GeSi₇ [P1], Al_{Si} (site 6 of 14), substituted fraction x = 1/28 | DFT-PBEsol (remark: doubtful) | substitution energy: 0.7 eV
CoIrLaP₂ [I4̄m2] | DFT-HSE06 | density of states within about 0.4 eV of the Fermi level: 0.327 states/eV per atom | shear modulus (Hill average): 46.29 GPa | Young's modulus (Hill average): 125.0 GPa | elastic constant C11: 266.2 GPa | elastic constant C12: 128.4 GPa | elastic constant C13: 87.64 GPa
Y5Hf3As8 [R-3m], Sb substituting for As (next to 3 Hf and 3 Y), 1 in 16 | TPSS (remark: doubtful: it includes the strain energy of another functional's geometry) | substitution energy: 1.1 eV
Al₄Rh₃ [R3̄m], neutral Hᵢ, 28-atom supercell, Rh-rich conditions | PET-MAD-S 1.6 (machine-learned potential) | defect formation energy: 0.2 eV
(100)-oriented NiIr₂La₂ surface [Immm], 8.5 Å slab | BLYP | work function: 1.7 eV
AuAgSn4 [C2/m], Ge substituting for Sn, 1 in 16 | DFT-PBEsol | substitution energy: 0.4 eV
AuPt₂Fe [R3̄m] | EAM (force field) | volume: 14 Å³/atom
(010)-oriented AlCu₄WTi₂ surface [P2₁/m], 8.3 Å slab | DFT-r2SCAN | density of states within about 0.2 eV of the Fermi level: 0.621 states/eV per atom
Fe5Pt5Pd2, (100) film, about 12 Å thick (on the ordered crystal's own axes) | DFT-PBEsol | density of states within about 0.2 eV of the Fermi level: 0.932 states/eV per atom | spin polarisation near the Fermi level: -43.24 % | largest spin moment on one atom: 3.128 μB
SnHf₂S₅Se, neutral V_{Hf} (next to 6 S) in a sheet, 27-atom supercell | DFT-HSE06 | height between the outermost atoms: 3.825 Å | mean outward shift of the defect site's first shell of neighbours: -0.250 Å | largest shift of a host atom: 0.792 Å
Ni₃CoGeSi₃ [Pmm2] | DFT-r2SCAN | density of states within about 0.4 eV of the Fermi level: 0.215 states/eV per atom
Sn₂Au₂Sr [P2₁/m] | PET-OMat-S (machine-learned potential) (remark: without LO-TO splitting) | top optical phonon: 153 cm-1
VTi₂ZrSi₈ [Amm2], neutral Vac_{Si} (next to 8 Si, 2 Ti, 1 V and 1 Zr), 36-atom host supercell, chemical potentials taken from the elemental phases | DFT-HSE06 (remark: doubtful: it includes the strain energy of another functional's geometry) | defect formation energy: 0.9 eV
Cd6S5Se [P-4m2], Zn substituting for Cd (site 1 of 3), 1 in 12 | DFT (LDA) (remark: doubtful: it includes the strain energy of another functional's geometry) | substitution energy: -0.4 eV
V₂ZnO₄ [I4₁/amd], Ni_{V}, substituted fraction x = 1/8 | DFT-PBEsol (remark: not the ground state) | substitution energy: 2.9 eV
AuCsC₂ [C2/m] | DFT-HSE06 | volume: 31 Å³/atom
Ni₂CoMn [I4/mmm] | PET-OMat-S (machine-learned potential) | energy of formation: 0.0 eV/atom
(010)-oriented TlGeI₃ surface [Pnma], 8.6 Å slab | DFT-HSE06 | calculated smallest direct gap: 3.075 eV
triiron tetraoxide (Fe₃O₄) [Amm2], Sc_{Fe} (site 1 of 2), substituted fraction x = 1/18 | vdW-DF2 | density of states within about 0.4 eV of the Fermi level: 0.641 states/eV per atom | spin polarisation near the Fermi level: -7.09 % | net spin moment of the cell: 5.141 μB | largest spin moment on one atom: 3.570 μB
WV₂CrN₄ [P6̄m2] | PBEsol+DMFT | largest lasting moment of a d shell in the paramagnet: 0.536 μB | largest instantaneous moment of a d shell: 1.978 μB
Ta₂LaBa₃O₉ [P3̄m1], Sb_{Ta}, substituted fraction x = 1/6 | r2SCAN+rVV10 (remark: doubtful: the average over energy may be far from the value at the Fermi level itself, and can even change the other way) | density of states within about 0.4 eV of the Fermi level: 0.152 states/eV per atom
Bi2Sb4STe8 [Cm] | HSE06+D3 | mean spacing of the layers: 10.26 Å
Ti3Pt2NiGe3 [Imm2] | DFT-HSE06 | calculated band gap: 1.1 eV
(110)-oriented Cu₄Au₅Ge surface [P4/mmm], 8.8 Å slab | DFT-HSE06 (remark: doubtful: it includes the strain energy of another functional's geometry) | surface energy: 0.9 J/m2